Simulation summary

crystal & space group & case & method & remark & result \\
\hline
CrRbSCl & P4/nmm & - & hybrid DFT (HSE06) & - & computed least direct gap 2.10 eV \\
Li2AuSn2 & I41/amd & - & phonons alone in PBEsol, at 300 K & - & mean free path of electrons at 300 K 11.1 nm \\
Cs2NiVI6 & Fm-3m & - & hybrid DFT (HSE06) & - & computed band gap 1.61 eV \\
CdRb$_{2}$F$_{4}$ & I4/mmm & - & r2SCAN+rVV10 & - & density 4.50 g/cm³; energy above competing phases 1 meV/atom; cohesive energy 3.73 eV/atom \\
Cs2HfO3 & Cmcm & - & DFT (r2SCAN) & without LO-TO splitting & highest zone-center phonon frequency 703 cm⁻¹ \\
LaAcBr6 & P-6 & temperature: 300 & r2SCAN+rVV10 & - & lattice thermal conductivity in its best direction at 300 K by the Boltzmann equation in r2SCAN 2.10 W/(m K); lattice thermal conductivity in its worst direction at 300 K by the Boltzmann equation in r2SCAN 1.17 W/(m K); ratio of the best direction's lattice thermal conductivity to the worst's at 300 K by the Boltzmann equation in r2SCAN 1.80; mean lattice thermal conductivity with one isotope of each element at 300 K by the Boltzmann equation in r2SCAN 1.48 W/(m K); mean width of the phonons, as a share of their frequency, at 300 K by the Boltzmann equation in r2SCAN 2.1 %; share of the lattice thermal conductivity that is tunnelling between modes at 300 K by the Boltzmann equation in r2SCAN 10 % \\
Au$_{4}$Ag & I4/m & - & isotropic Eliashberg theory in PBEsol & - & superconducting temperature by isotropic Eliashberg theory 0.0 K \\
InKSe$_{2}$ & I$\bar{4}$2d & - & r2SCAN+rVV10 & - & net magnetic moment 0.00 μB per atom \\
ScCoTe & F$\bar{4}$3m & - & r2SCAN+rVV10 & - & volume 18.0 Å³ per atom \\
CaSrN & P$\bar{3}$m1 & - & DFT (r2SCAN) & - & net magnetic moment 0.00 μB per atom \\
H$_{3}$ClI$_{2}$ & Cmc2$_{1}$ & - & r2SCAN+rVV10 & - & density 3.20 g/cm³; cohesive energy 2.07 eV/atom \\
BeScSi & P4/nmm & - & DFT (r2SCAN) & - & density 3.08 g/cm³; cohesive energy 4.69 eV/atom; states at Fermi level 0.591 per eV per atom \\
antimony sulfobromide & Pnma & - & r2SCAN+D4 & - & frequency of the strongest Raman line 121 cm⁻¹; scattering efficiency of the strongest Raman line above 50 cm⁻¹ 3432.5 10⁻⁹ per cm and steradian; scattering efficiency of all the Raman lines above 50 cm⁻¹, longitudinal ones aside 12827.8 10⁻⁹ per cm and steradian; share of the strongest Raman line in the area of all above 50 cm⁻¹, longitudinal ones aside 27 %; highest vibration at Γ, without the longitudinal shift 328 cm⁻¹ \\
Ge$_{2}$SeI$_{2}$ & Cm & - & r2SCAN+rVV10 & - & computed least direct gap 1.24 eV \\
WTi$_{2}$C$_{2}$N & P$\bar{3}$m1 & - & DFT (r2SCAN) & - & density 8.81 g/cm³; energy above competing phases 80 meV/atom; cohesive energy 7.20 eV/atom; states at Fermi level 0.37 per eV per atom \\
monoclinic AlNbO4 & C2/m & - & r2SCAN+rVV10 & - & highest vibration at Γ, without the longitudinal shift 940 cm⁻¹; strongest Raman line between 120 and 400 cm⁻¹ 125 cm⁻¹; scattering efficiency of the strongest Raman line between 120 and 400 cm⁻¹ 59.5 10⁻⁹ per cm and steradian; scattering efficiency of all the Raman lines between 120 and 400 cm⁻¹, longitudinal ones aside 243.9 10⁻⁹ per cm and steradian; share of the strongest Raman line between 120 and 400 cm⁻¹ in the spectrum's area 6 % \\
Al$_{2}$Ga$_{2}$Na & I4/mmm & pair: Al Ga & a learned potential & - & cost of the cheapest exchange of two atoms by a learned potential 0.28 eV; height of the lowest other order in a small cell by a learned potential 50 meV per atom \\
AcRhF6 & R-3 & - & DFT (r2SCAN) & - & net magnetic moment 0.00 μB per atom \\
Ag$_{2}$YLiP$_{2}$ & P$\bar{3}$m1 & - & r2SCAN+rVV10 & - & volume 17.4 Å³ per atom \\
LiNaTe & P4/nmm & - & r2SCAN+rVV10 & - & density 3.55 g/cm³; cohesive energy 2.91 eV/atom \\
Li5Nb5W3O24 & R3 & - & DFT (r2SCAN) & - & electronic permittivity 5.09; lowest optical vibration at Γ 54 cm⁻¹; highest vibration at Γ, with the longitudinal shift 984 cm⁻¹; mean frequency of the polar vibrations 165 cm⁻¹ \\
TbLaO$_{3}$ & P3m1 & - & a learned potential, quasi-harmonic to first order, on a structure that the potential relaxed and DFT didn't & - & mean linear thermal expansion at 300 K by a learned potential 11.1 10⁻⁶/K; mean linear thermal expansion from 300 to 1000 K by a learned potential 12.1 10⁻⁶/K; mean Grüneisen parameter at 300 K by a learned potential 1.80; thermal pressure coefficient at 300 K by a learned potential 4.19 MPa/K; thermal expansion along a at 300 K by a learned potential 8.2 10⁻⁶/K; thermal expansion along b at 300 K by a learned potential 8.2 10⁻⁶/K \\
CuRbSe & Cmcm & - & r2SCAN+rVV10 & - & volume 31.8 Å³ per atom \\
ZnNa$_{4}$PCl$_{3}$ & P6$_{3}$/mmc & - & r2SCAN+rVV10 with independent particles and HSE06's gap, at 589 nm & - & birefringence at 589 nm, if that lies below the direct gap 0.407; refractive index at 589 nm, if that lies below the direct gap 2.12 \\